DFT results

Crystal; Symmetry; System; Method; Remark; Result
BaY2S3; P-3m1; Br substituting for S (next to 3 Ba and 3 Y), 8.33% Br; AM05; -; DOS within ~0.4 eV of EF 0.401 states/eV per atom
SnNi2Y5; Fmmm, no. 69; -; PBEsol; -; DOS within ~0.4 eV of EF 1.055 states/eV per atom
WMo2VTe8; P1; -; rVV10; doubtful: it relaxed to a cell whose proportions differ from the given one's by over 8%; "DOS within ~0.4 eV of EF 0.411 states/eV per atom; spin polarization near EF -11.46 %; maximum spin magnetic moment on a single atom 0.719 Bohr magnetons"
Ga2Mn2YC; P4/mmm, no. 123; neutral missing Mn atom, periodic cell with 24 atoms; r2SCAN+rVV10; -; "DOS within ~0.4 eV of EF 0.472 states/eV per atom; spin polarization near EF 11.57 %; net magnetic moment of the simulation cell (spin only) 17.25 Bohr magnetons; maximum spin magnetic moment on a single atom 2.949 Bohr magnetons"
AlAu2Pd2; I4/mmm, no. 139; -; r²SCAN; -; DOS within ~0.4 eV of EF 0.292 states/eV per atom
ScZn2; P63/mmc; neutral Sc-on-Zn antisite (12-fold site), 36-atom cell; HSE06; -; DOS within ~0.4 eV of EF 0.560 states/eV per atom
AlRhRuTi; F-43m, no. 216; Ga at the Al position, on 1 of 8 sublattice sites; optB88-vdW; -; DOS within ~0.4 eV of EF 0.162 states/eV per atom
Ti3Sn; Pm-3m; Sc substituting for Ti, 1 in 24; BEEF-vdW; -; DOS within ~0.4 eV of EF 1.510 states/eV per atom
ScCu2Al3; P6/mmm; Hf substituting for Sc, 16.7% Hf; PBEsol; -; DOS within ~0.4 eV of EF 0.331 states/eV per atom
AlIn2Sr2; C2/m, no. 12; neutral interstitial Al, periodic cell with 30 atoms; HSE06; -; DOS within ~0.4 eV of EF 0.374 states/eV per atom
Ag4LaCaSi4; P4/mmm, no. 123; Ge at the Si position (site 1 of 2), on 1 of 16 sublattice sites; LDA; -; DOS within ~0.4 eV of EF 0.267 states/eV per atom
Sc2GeTe; R-3m, no. 166; neutral missing Sc atom, periodic cell with 28 atoms; HSE06; -; DOS within ~0.4 eV of EF 0.252 states/eV per atom
Sn2Pt3S2Se8; P3m1; neutral Se interstitial, 45-atom cell; MS1; -; DOS within ~0.4 eV of EF 0.126 states/eV per atom
ZnNb4Si; P4/mcc, no. 124; -; r²SCAN; -; DOS within ~0.4 eV of EF 0.666 states/eV per atom
Ni2VS4; Imma; -; r²SCAN; doubtful; "DOS within ~0.4 eV of EF 0.412 states/eV per atom; spin polarization near EF 45.07 %; maximum spin magnetic moment on a single atom 1.386 Bohr magnetons"
Ag2Au; Fddd, no. 70; -; r2SCAN-L; -; DOS within ~0.4 eV of EF 0.281 states/eV per atom